Relaxed structures from a DFT study of one H2S molecule on free-standing monolayer h-BN with a ten-atom hole (two fused rings) whose 8 rim atoms each carry one H; the relaxed defect's two sides differ

They can include metastable forms, forms that only their symmetry keeps from distorting, and reference structures, such as a clean host or a free molecule. Many lattices were held, and may come from another functional. Learned potentials proposed many of the starting structures, and made any amorphous part.

A sheet (43 B, 10 H, 43 N and 1 S atoms), relaxed in r2SCAN+rVV10:
97
Lattice="14.9898 8.6544 0 -14.9898 8.6544 0 0 0 14" pbc="T T F"
H -12.685 8.758 5.728
H 1.067 15.266 5.712
B -11.836 6.837 5.783
N -11.808 8.26 5.768
B 1.89 13.337 5.842
N 1.935 14.755 5.752
N -10.588 6.116 5.857
N -8.101 6.124 5.949
B -9.348 6.844 5.901
N -9.35 8.289 5.905
B -10.603 9.008 5.864
N -10.601 10.459 5.931
B 3.138 11.172 5.947
N 0.634 12.609 5.899
N 3.139 12.611 5.892
N 5.639 12.612 5.947
B -0.612 13.302 5.937
B 4.391 13.332 5.895
H -0.612 14.498 5.927
N -3.12 1.804 6.015
H -0.869 1.884 5.976
H 2.13 1.938 5.971
B -4.372 2.527 6.031
B -1.879 2.521 6.01
B 3.166 2.537 5.976
N -6.857 3.962 6.004
N -4.363 3.965 6.033
N -1.864 3.95 6.042
N 3.146 3.961 6.032
N 5.64 3.963 6.018
B -8.105 4.682 5.966
B -5.611 4.686 6.018
B -3.112 4.681 6.041
B 4.394 4.687 6.032
B 6.889 4.684 6.034
N -5.607 6.126 6.013
N -3.11 6.122 6.043
N 4.39 6.127 6.046
N 6.886 6.126 6.048
B -6.855 6.846 5.983
B -4.358 6.845 6.028
B -1.86 6.846 6.042
B 0.639 6.845 6.045
B 3.14 6.849 6.041
B 5.638 6.848 6.045
B 10.631 6.845 6.049
N -6.856 8.288 5.986
N -4.358 8.286 6.025
N -1.86 8.287 6.03
N 0.64 8.287 6.023
N 3.139 8.289 6.023
N 5.637 8.29 6.037
N 8.135 8.291 6.049
N 10.64 8.298 6.037
H 12.926 8.469 5.972
B -8.104 9.009 5.958
B -5.607 9.008 6.011
B -3.11 9.006 6.026
B -0.61 9.005 6.015
B 1.889 9.008 6.005
B 4.388 9.011 6.016
B 6.886 9.01 6.035
B 9.383 9.013 6.042
B 11.87 9.026 6.007
N -5.607 10.449 6.02
N -3.109 10.447 6.022
N -0.61 10.447 5.989
N 1.889 10.448 5.963
N -8.102 10.453 5.981
N 4.387 10.452 5.984
N 6.884 10.452 6.016
N 9.378 10.455 6.034
B -9.347 11.177 5.977
B -6.854 11.173 6.012
B -4.359 11.17 6.027
B -1.86 11.163 6.003
B 0.64 11.164 5.95
B 5.635 11.172 5.983
B 8.129 11.175 6.019
N -6.855 12.615 6.033
N -4.36 12.609 6.036
N -1.855 12.608 5.997
B -5.606 13.337 6.043
B -3.112 13.333 6.031
H 0.634 3.01 6.087
N 0.64 4.017 6.085
B -0.61 4.685 6.061
B 1.889 4.688 6.059
N -0.614 6.128 6.052
N 1.893 6.13 6.051
N 9.379 6.126 6.051
B 8.134 6.847 6.05
N -3.156 14.75 6.055
H -2.287 15.258 6.05
H -13.228 8.697 8.152
H 0.738 15.725 8.17
S 0.465 17.032 8.288

A sheet (43 B, 10 H, 43 N and 1 S atoms), relaxed in r2SCAN+rVV10:
97
Lattice="14.9898 8.6544 0 -14.9898 8.6544 0 0 0 14" pbc="T T F"
S -0.08 0.181 5.61
H 0.166 1.466 5.909
H 13.896 8.779 6.489
H -12.718 8.738 7.291
H 1.044 15.259 7.265
N -11.84 8.252 7.395
N 1.904 14.743 7.366
B 3.12 15.483 7.431
B 1.851 13.332 7.518
B -9.389 6.839 7.65
N -9.39 8.284 7.645
B -10.645 9.001 7.562
N 0.591 12.605 7.596
N 3.099 12.604 7.617
B -0.654 13.299 7.645
B 4.351 13.327 7.638
H -0.659 14.495 7.576
N 4.365 14.763 7.571
H 2.086 1.932 7.714
B 3.123 2.53 7.743
N -8.141 6.119 7.749
B -8.147 9.004 7.727
N 1.846 10.443 7.726
N -10.645 10.455 7.662
B -9.391 11.171 7.742
B 0.598 11.162 7.697
B 3.096 11.168 7.707
N 5.598 12.606 7.744
N 5.597 3.958 7.813
B 4.351 4.681 7.847
B -6.898 6.842 7.806
N -6.897 8.284 7.784
N 0.597 8.282 7.849
N 3.096 8.284 7.833
B -5.65 9.003 7.822
B -0.652 9.001 7.834
B 1.846 9.004 7.802
B 4.345 9.006 7.829
N -8.144 10.449 7.75
N -5.649 10.446 7.82
N -3.15 10.444 7.832
N -0.652 10.443 7.767
N 4.345 10.446 7.779
B -6.897 11.169 7.808
B -4.401 11.166 7.837
B -1.901 11.161 7.79
B 5.593 11.168 7.802
N -1.896 12.606 7.775
B 6.842 13.332 7.793
N 3.102 3.953 7.856
B -5.656 4.683 7.942
B 1.849 4.682 7.945
B 6.846 4.679 7.858
N -5.65 6.122 7.889
N 1.85 6.124 7.908
N 4.347 6.122 7.872
N 6.844 6.121 7.901
B -4.401 6.841 7.91
B 0.597 6.841 7.917
B 3.097 6.844 7.869
B 5.595 6.843 7.884
N -4.4 8.282 7.864
N -1.902 8.282 7.882
N 5.594 8.285 7.878
B -3.151 9.003 7.859
B 6.842 9.006 7.914
N 6.841 10.447 7.888
B 8.083 11.172 7.94
N -6.897 12.611 7.853
N -4.401 12.606 7.867
N 8.09 12.612 7.896
B -5.648 13.332 7.898
B -3.152 13.329 7.878
N -4.408 3.963 8.044
N -3.153 6.119 7.977
N -0.656 6.123 7.984
N 9.338 6.121 7.967
B -1.902 6.842 7.951
B 8.091 6.841 7.951
B 10.589 6.838 8.038
N 8.091 8.286 7.975
B 9.335 9.009 8.048
N 9.331 10.451 8.039
N -3.196 14.744 7.997
H -2.323 15.243 8.038
H 0.603 3.008 8.135
N -1.909 3.95 8.149
N 0.6 4.013 8.066
B -3.158 4.681 8.058
B -0.652 4.682 8.076
N 10.593 8.293 8.124
B 10.567 11.182 8.102
B 11.81 9.026 8.249
N 11.818 10.459 8.227
B -1.933 2.527 8.267
H -0.925 1.894 8.39
H 12.864 8.466 8.364

A sheet (43 B, 10 H, 43 N and 1 S atoms), relaxed in r2SCAN+rVV10:
97
Lattice="14.9898 8.6544 0 -14.9898 8.6544 0 0 0 14" pbc="T T F"
H -0.882 1.897 5.257
H 12.909 8.467 5.287
N -3.128 1.807 5.426
B -1.891 2.529 5.382
B 11.86 9.026 5.415
H 0.646 3.014 5.472
N -1.866 3.953 5.495
B -4.377 2.529 5.55
N -4.364 3.966 5.602
N 0.643 4.017 5.556
B -3.114 4.684 5.586
B -0.609 4.686 5.56
B 10.634 6.843 5.649
N 10.639 8.296 5.552
B 9.382 9.011 5.617
N 9.376 10.454 5.615
N -6.856 3.961 5.746
B -5.612 4.686 5.7
B 1.892 4.685 5.68
N -5.606 6.125 5.748
N -3.109 6.122 5.666
N -0.612 6.126 5.66
N 1.893 6.127 5.732
N 6.888 6.124 5.75
N 9.382 6.125 5.703
B -4.357 6.844 5.73
B -1.859 6.845 5.695
B 0.64 6.843 5.728
B 8.136 6.845 5.709
N 8.137 8.289 5.686
B 6.887 9.009 5.739
B 8.128 11.174 5.708
N -3.152 14.751 5.714
H -2.28 15.256 5.7
N 3.146 3.957 5.76
N 5.641 3.961 5.816
B -8.104 4.68 5.842
B 4.395 4.684 5.782
B 6.89 4.682 5.786
N 4.391 6.125 5.768
B -6.854 6.845 5.825
B 3.141 6.846 5.775
B 5.639 6.846 5.763
N -6.854 8.287 5.846
N -4.356 8.285 5.778
N -1.859 8.285 5.769
N 0.641 8.284 5.802
N 3.141 8.286 5.818
N 5.639 8.288 5.773
B -5.606 9.007 5.818
B -3.108 9.006 5.792
B -0.608 9.004 5.819
B 1.89 9.005 5.848
B 4.39 9.008 5.821
N -5.605 10.449 5.827
N -3.107 10.446 5.829
N 6.885 10.45 5.762
B -6.853 11.172 5.834
B -4.357 11.17 5.822
B 5.638 11.17 5.843
N -6.853 12.615 5.798
N -4.357 12.609 5.803
B -5.603 13.336 5.767
B -3.108 13.334 5.808
H 2.129 1.935 5.871
B 3.166 2.532 5.856
N -8.098 6.121 5.879
B -8.103 9.007 5.896
N -0.608 10.445 5.888
N 1.891 10.445 5.921
N 4.389 10.448 5.869
N -10.601 10.457 5.936
N -8.101 10.452 5.876
B -9.347 11.174 5.876
B -1.858 11.163 5.873
B 3.14 11.169 5.936
N -1.853 12.608 5.899
N 5.642 12.609 5.893
N -10.582 6.112 6.043
B -9.346 6.842 5.968
N -9.347 8.287 5.967
B -10.603 9.005 6.031
B 0.642 11.163 5.951
N 0.636 12.605 6.041
N 3.142 12.607 6.015
B -0.61 13.301 6.008
B 4.394 13.329 5.989
B 1.894 13.334 6.098
H -0.614 14.495 6.074
B -11.83 6.832 6.155
N -11.801 8.257 6.178
H -12.682 8.744 6.247
N 1.943 14.749 6.217
H 1.08 15.267 6.283
H 0.153 1.415 7.567
S -0.169 0.127 7.759
H -14.254 8.648 8.743

A sheet (43 B, 10 H, 43 N and 1 S atoms), relaxed in r2SCAN+rVV10:
97
Lattice="14.9898 8.6544 0 -14.9898 8.6544 0 0 0 14" pbc="T T F"
S -0.063 0.201 5.612
H 0.224 1.492 5.84
H 13.963 8.859 6.545
H 1.07 15.274 7.24
H -12.691 8.754 7.252
N 1.93 14.759 7.346
B -11.844 6.845 7.409
N -11.813 8.268 7.362
B -10.619 9.018 7.528
B 1.876 13.349 7.503
N -10.599 6.125 7.555
B -9.363 6.855 7.634
N -9.364 8.301 7.62
N -10.619 10.472 7.62
N 0.616 12.622 7.58
N 3.124 12.621 7.607
B -0.629 13.316 7.629
B 4.376 13.343 7.629
H -0.634 14.512 7.561
H 2.112 1.95 7.663
B 3.148 2.546 7.695
N -8.116 6.135 7.741
B -8.121 9.021 7.702
N -8.119 10.466 7.719
N -0.627 10.46 7.749
N 1.871 10.46 7.71
B -9.365 11.188 7.705
B 0.623 11.179 7.68
B 3.121 11.185 7.696
N 5.622 12.623 7.74
N 3.127 3.97 7.808
N 5.622 3.975 7.775
B -8.123 4.695 7.791
B 4.376 4.698 7.807
B 6.871 4.696 7.828
N 4.372 6.139 7.838
B -6.873 6.859 7.796
B 3.122 6.86 7.839
N -6.872 8.301 7.768
N 0.622 8.299 7.826
N 3.121 8.301 7.809
B -5.624 9.021 7.805
B -3.126 9.02 7.844
B -0.627 9.018 7.815
B 1.871 9.02 7.782
B 4.37 9.023 7.815
N -5.623 10.463 7.797
N -3.125 10.461 7.813
N 4.369 10.463 7.77
B -6.871 11.186 7.78
B -4.376 11.183 7.816
B -1.876 11.178 7.772
B 5.617 11.185 7.799
N -6.871 12.629 7.826
N -4.376 12.623 7.848
N -1.871 12.624 7.758
N -6.876 3.975 7.898
B -5.632 4.7 7.942
B 1.874 4.697 7.903
N -5.625 6.139 7.884
N 1.874 6.14 7.874
N 6.869 6.138 7.879
B -4.376 6.859 7.902
B -1.877 6.859 7.936
B 0.622 6.857 7.89
B 5.62 6.86 7.861
B 8.116 6.858 7.939
N -4.375 8.299 7.852
N -1.877 8.299 7.867
N 5.619 8.302 7.865
B 6.866 9.023 7.909
N 6.865 10.465 7.889
B 8.108 11.189 7.944
B -5.622 13.349 7.879
B -3.127 13.346 7.862
N -4.384 3.98 8.044
N 0.625 4.028 8.024
N -3.128 6.136 7.967
N -0.631 6.139 7.962
N 9.363 6.139 7.955
B 10.613 6.855 8.032
N 8.116 8.303 7.971
N 9.356 10.468 8.045
N -3.171 14.761 7.988
H -2.298 15.26 8.031
B -4.398 2.545 8.105
H 0.628 3.023 8.091
N -1.884 3.967 8.136
B -3.132 4.698 8.051
B -0.627 4.698 8.051
N 10.617 8.309 8.127
B 9.359 9.026 8.05
N -3.147 1.822 8.231
B -1.909 2.545 8.263
B 11.834 9.044 8.256
H -0.899 1.913 8.388
H 12.887 8.483 8.376
